Simulation summary

1. regular O atom (as a self-trapping site) near the interface of amorphous HfO2 on amorphous SiO2, site in the amorphous HfO2 film, 4.6 Å off interface 2, CN = 2 (Hf): HSE (remark: one site in one model; a metastable level; the defect moves or rebonds away from this site; not converged with the cell's size; this method missed its lab check) transition level above valence band of amorphous HfO2 (+2/+1) 1.33 eV, transition level below conduction band of amorphous HfO2 (+2/+1) 4.22 eV, transition level above valence band of amorphous SiO2 (+2/+1) 1.87 eV, transition level below conduction band of amorphous SiO2 (+2/+1) 5.60 eV
2. the reaction Pt(CH3)2(CO)2* → Pt(CH3)(CO)2* + CH3* on Si-terminated PtSi(011) (axes b < a < c) precovered with 5.7 I per nm², 1.58 nm² cell: RPBE//rev-vdW-DF2 (remark: the surface itself rearranges; the layer rearranges into a higher form than its reference, and a lower one may exist) energy of the transition state relative to the gas-phase reactant 3.70 eV
3. gas-phase abstraction reaction Al(CH3CH(CH3)O)(CH3)2 + Br → Al(CH3CH(CH2)O)(CH3)2 + HBr: collision-limit rate theory on ωB97M-V//ωB97X-D3(BJ) (remark: no saddle was found, and the real rate may be far lower; the pair may be trapped as a complex) log10 of an upper bound on the rate constant in cm³ molecule⁻¹ s⁻¹ (100 °C, high-pressure limit) -18.1, log10 of an upper bound on the rate constant in cm³ molecule⁻¹ s⁻¹ (200 °C, high-pressure limit) -15.9, log10 of an upper bound on the rate constant in cm³ molecule⁻¹ s⁻¹ (300 °C, high-pressure limit) -14.4, log10 of an upper bound on the rate constant in cm³ molecule⁻¹ s⁻¹ (400 °C, high-pressure limit) -13.4
4. transition state for H diffusion into Rh(100), 10.4 at./nm² of adsorbed H (6 per simulation cell), path linking the weakest-bound atom's most stable surface and subsurface (to 2.15 Å depth) sites, others as surface spectators: rev-vdW-DF2 (remark: the saddle leads to a state with another adatom moved) largest displacement of a host atom (in the cell, from all its H atoms together) 0.36 Å, strain energy of the host lattice (in the cell, from all its H atoms together) 0.54 eV
5. Si–N bond scission by N(CH3)4⁺/OH⁻ in water for the Si(NHSiH3)(OH)2-NHSiH3 cluster model of silicon nitride, microsolvated by 3 additional H2O, c(preassociated etchant) = 1 mol/L, associative path: ωB97M-V/SMD//B3LYP-D4 (remark: this method missed its lab check) electronic energy of the product complex relative to the separated reactants -111.2 kJ/mol
6. cubic AlAs, arsenic vacancy defect (Vac_As), μ_tot(q = +1) = 0 μB, μ_tot(q = 0) = 1 μB: HISS (remark: one charge is never the lowest (negative U); the carrier changes its orbital on the way; such barriers missed their lab check, and real ones can be far lower) Marcus capture barrier (electron capture at charge +1) 0.01 eV, Marcus capture barrier (hole capture at charge 0) 0.54 eV
7. bare Si(100), with buckled dimers (p(2×2)), Ta atom (in C12H29N3Ta; bonded to 3 N, and to Si of the surface) of reacted Ta(NtBu)(NEt2)3 (split into C12H29N3Ta (on Si) and C4H10N (on Si)), coverage 0.42 per nm²: r2SCAN on r2SCAN+rVV10 geometries (remark: other products may be lower) Bader charge of Ta (ground state) 2.04 e
8. tetragonal rutile SnO2, silicon replacing tin (Si_Sn), charge 0, D2h symmetry, local vibrational mode: the 3rd highest of 3, in a phonon gap: r²SCAN (remark: its lab check passed, but had no case like this; may lie within the host's longitudinal optical band) harmonic wavenumber 400 cm-1
9. the reaction Al(Cp)* → Al* + (Cp)* on Al-terminated Ni2Al3(10-11): rev-vdW-DF2 (remark: this method puts whole depositions too far uphill) reaction energy (each species adsorbed separately) -0.81 eV
10. a-In–Ga–Zn–O with cation ratio In:Ga:Zn = 2:1:3, O atom (neighbours Zn at 1.91 Å (which has 4 O), In at 2.06 Å (5 O), In at 2.14 Å (4 O); 3.15 Å from the defect) at an O vacancy (charge 0; the missing O was bonded to 1 In and 3 Zn; nearest metals In at 1.4 Å, Zn at 1.9 Å, Zn at 2.0 Å, Zn at 2.2 Å and Zn at 3.2 Å), broadened by 1 eV, energy scale aligned to the experimental peak of ZnO: r2SCAN with a full core hole (remark: not checked against measurements; a learned potential made the glass) peak cross-section of the O K-edge absorption (1st of 4 peaks) 0.90 Mb, peak cross-section of the O K-edge absorption (2nd of 4 peaks) 0.76 Mb, peak cross-section of the O K-edge absorption (3rd of 4 peaks) 0.48 Mb, peak cross-section of the O K-edge absorption (4th of 4 peaks) 0.46 Mb
11. wurtzite AlN co-doped with Ca (8.33% of cation sites) and Hf (8.33% of cation sites), -1% biaxially strained (0001) film, disorder represented by a single Al40Ca4Hf4N48 SQS, concerted polarization flip through the flat-layered hexagonal structure: r2SCAN+rVV10 (remark: not checked against measurements) switching barrier 436.6 meV per formula unit, energy of the reversed state relative to the start, with the dopants left in place 17.5 meV per formula unit, spontaneous polarization (half the charge switched along c) 128.0 μC/cm²
12. alpha-Al2O3, platinum replacing aluminum (Pt_Al): r2SCAN with HSE06 band edges (remark: spin-orbit coupling matters here, and is left out; less sure for a partly filled d or f shell; an unsure finite-size correction; the host's gap may be too narrow) transition level above valence band (-3/-5) 7.59 eV, transition level below conduction band (-3/-5) 0.52 eV